First-principles data

Au2HgSiTe4 (space group I-42m, no. 121) was studied in r2SCAN meta-GGA, where its formation energy equals -0.07 eV/atom. chalcopyrite CuBS2 was studied in r2SCAN+D3(BJ), where its static dielectric constant equals 9.0. Within r2SCAN meta-GGA, NbMnFe (space group Imma, no. 74) is found to have a lattice constant a of 4.675 Å, a lattice constant b of 4.850 Å, a lattice constant c of 6.712 Å, a density of 8.891 g/cm³ and a mean distance to the nearest neighbour of 2.491 Å. Nb3CuAu2Zn6 (space group Cmmm) was studied in HSE06 hybrid DFT, where its calculated band gap equals 0.00 eV. Within CHGNet 0.3.0 (machine-learned potential), WAs2 (space group C2/m) (+1% biaxial strain in the (001) plane, other dimensions held) (remark: without LO-TO splitting) is found to have a highest zone-center phonon of 198 cm-1. BaAcGaO4 (space group I4mm) was studied in DFT (PBEsol), where its electron effective mass equals 0.51 m_e. Within PBE0, CuBiSe2 (space group R3m, no. 160) is found to have a volume of 29.7 Å³/atom. Within MACE-MPA-0 (machine-learned potential), HgZn3S4 (space group Cm) (at 1 GPa) is found to have a volume of 21.5 Å³/atom. Within r2SCAN meta-GGA, InBAl6N8 (space group P3m1, no. 156) is found to have an electron effective mass of 0.49 m_e. In3GaN4 (space group R3m) was studied in HISS, where its calculated band gap equals 1.50 eV. CdZn2S3 (space group I-4m2, no. 119) (+0.75% biaxial strain parallel to (001)) was studied in AM05+U, where its calculated band gap equals 1.80 eV. Within sX-LDA, Ba4CoCuO6 (space group C2/m) (remark: doubtful) is found to have a magnetic moment of 0.17 μB/atom.